| compound | symmetry | case | theory | remark | result |
|---|---|---|---|---|---|
| orthorhombic PbO | - | Ir incorporated on the Pb sublattice, 1 in 16 | HLE17 | - | net spin moment of the cell 1 μB; largest spin moment on one atom 0.749 μB |
| orthorhombic Na₂SnBr₄ | Cmmm, no. 65 | In incorporated on the Sn sublattice, 1 in 4 | PBEsol+SOC | - | net spin moment of the cell 1 μB; largest spin moment on one atom 0.346 μB; largest orbital moment on one atom, in size 0.005 μB |
| scheelite ScVO₄ | - | Sn incorporated on the vanadium sublattice, 1 in 10 | r2SCAN+rVV10 | - | net spin moment of the cell 0.999 μB; largest spin moment on one atom 0.086 μB |
| Rb2Ag4S3 | C2/m | Pb substituting for Ag (8-fold site), 12.5% Pb | hybrid DFT (HSE06) | doubtful | net spin moment of the cell 0.333 μB; largest spin moment on one atom 0.042 μB |
| wurtz-stannite Ag₂CdSiS₄ | - | Nb incorporated on the Cd sublattice, 1 in 4 | DFT-PBEsol | - | net spin moment of the cell 0.999 μB; largest spin moment on one atom 0.538 μB |
| rock salt CaO | - | In incorporated on the Ca sublattice, 1 in 27 | BLYP | - | net spin moment of the cell 0.999 μB; largest spin moment on one atom 0.354 μB |
| LiNbO3-type LiTaO₃ | - | Te incorporated on the Ta sublattice, 25% Te | rMS-RPBEl | - | net spin moment of the cell 0.997 μB; largest spin moment on one atom 0.196 μB |
| monoclinic Ga₃Al₄N₇ | C2/m, no. 12 | neutral Ga vacancy (site 2 of 2), 42-atom cell | DFT (LDA) | doubtful: the moment doesn't fit the electron count, so bands are partly filled on this k-mesh | net spin moment of the cell 1.494 μB; largest spin moment on one atom 0.136 μB |
| monoclinic NbOBrI₂ | C2, no. 5 | neutral I vacancy (site 1 of 2), 30-atom cell | DFT-PBEsol | - | net spin moment of the cell 1 μB |
| wolframite-type ScTaO₄ | P2/c, no. 13 | Al incorporated on the Ta sublattice, 1 in 4 | DFT-PBEsol | - | net spin moment of the cell 2 μB; largest spin moment on one atom 0.506 μB |
| chalcopyrite AgAlSe₂ | - | Fe incorporated on the Al sublattice, 1 in 8 | r2SCAN+rVV10 | - | net spin moment of the cell 5 μB; largest spin moment on one atom 3.680 μB |
| Rb2ScInCl6 | R-3 | neutral Rb vacancy, 30-atom cell | DFT-PBEsol | - | net spin moment of the cell 1 μB; largest spin moment on one atom 0.340 μB |
| rutile GeO₂ | - | Ru incorporated on the Ge sublattice, 1 in 16 | HLE16 | - | net spin moment of the cell 2 μB; largest spin moment on one atom 1.540 μB |
| rhombohedral Bi₆TeO₁₂ | R3̄, no. 148 | Zr incorporated on the Bi sublattice, 1 in 12 | DFT-PBEsol | - | net spin moment of the cell 1 μB; largest spin moment on one atom 0.135 μB |
| tetragonal FePtCu₂ | I4̄m2, no. 119 | neutral Pt-on-Cu antisite (site 1 of 2), 32-atom cell | DFT (r2SCAN) | doubtful | net spin moment of the cell 29.27 μB |
| Ga5Al3P5As3 | P1 | neutral Ga vacancy (site 3 of 5), 32-atom cell | hybrid DFT (HSE06) | doubtful | net spin moment of the cell 0.000 μB; largest spin moment on one atom 0.000 μB |
| monoclinic KSnFBr₂ | P2₁/m, no. 11 | neutral F self-interstitial, 30-atom cell | r2SCAN+D3(BJ) | - | net spin moment of the cell 1 μB; largest spin moment on one atom 0.129 μB |
| SrH4O2I2 | C2/m | Se substituting for I, 1 in 6 | DFT-PBEsol | - | net spin moment of the cell 1 μB; largest spin moment on one atom 0.549 μB |
| rhombohedral P₄N₃Cl₁₁ | R3, no. 146 | S incorporated on the N sublattice, 1 in 6 | DFT-PBEsol | - | net spin moment of the cell 1 μB; largest spin moment on one atom 0.203 μB |
| trigonal Li₂BaMnV₂O₈ | P3̄, no. 147 | neutral vanadium-on-Li antisite, 42-atom cell | N12 | - | net spin moment of the cell 19 μB; largest spin moment on one atom 4.352 μB |
| HP2-SiS₂ | - | Li incorporated on the Si sublattice (site 2 of 3), 1 in 12 | BLYP+D3 | - | net spin moment of the cell 1 μB; largest spin moment on one atom 0.411 μB |
| orthorhombic perovskite KNbO₃ | - | Ga incorporated on the Nb sublattice, 1 in 6 | optPBE-vdW | - | net spin moment of the cell 1.948 μB; largest spin moment on one atom 0.166 μB |
| hexagonal Li₂Sb | P6̄2c, no. 190 | Ga incorporated on the Sb sublattice (11-fold site), 1 in 12 | DFT-PBEsol | doubtful: the moment doesn't fit the electron count, so bands are partly filled on this k-mesh | net spin moment of the cell 1.061 μB; largest spin moment on one atom 0.256 μB |
| 2H-BaNiO3 | P63/mmc | Eu substituting for Ba, 1 in 6 | DFT-PBEsol | - | net spin moment of the cell 7 μB; largest spin moment on one atom 6.436 μB |